Calculations on Ga<sub>2</sub>Zn<sub>3</sub>CdAg<sub>2</sub>S<sub>8</sub> (P1) (-1.5% strain applied along the [010] axis) with DFT-r2SCAN yield an a-axis length of 6.437 Å, a b of 6.581 Å, a c of 7.970 Å, a volumetric mass density of 4.526 g cm⁻³, a mean nearest-neighbour (NN) spacing of 2.332 Å and a shortest bond length from Cd to its first coordination sphere of 2.515 Å.
In experiments on TiPd2 (MoSi2 type, I4/mmm) at ambient pressure, a = 3.24, c = 8.48 Å. With DFT-r2SCAN, we obtain for TiPd2 (I4/mmm) (at 10 GPa) an a-axis length of 3.195 Å, a c of 8.544 Å, a volumetric mass density of 9.926 g cm⁻³, a mean nearest-neighbour (NN) spacing of 2.632 Å, a shortest bond length from Ti to its first coordination sphere of 2.632 Å and a distance from Ti to its farthest first-shell neighbor of 3.195 Å.
Calculations on MnNiSrGe<sub>2</sub> (I-4m2) (-0.5% (110) biaxial strain) with DFT-PBEsol yield an a-axis length of 4.131 Å, a c of 10.45 Å, a volumetric mass density of 6.455 g cm⁻³, a mean nearest-neighbour (NN) spacing of 2.564 Å, a shortest bond length from Ge to its first coordination sphere of 2.399 Å and a distance from Ge to its farthest first-shell neighbor of 2.399 Å.
In experiments on VGdO4 (I41/amd), a = 7.218, c = 6.356 Å (zircon, X-ray powder diffraction) and the density is 5.48 g/cm³ (zircon, single crystal). With DFT-PBEsol, we obtain for zircon VGdO<sub>4</sub> an a-axis length of 7.190 Å, a c of 6.300 Å, a volumetric mass density of 5.552 g cm⁻³, a mean nearest-neighbour (NN) spacing of 1.814 Å, a shortest bond length from O to its first coordination sphere of 1.711 Å and a distance from O to its farthest first-shell neighbor of 1.711 Å.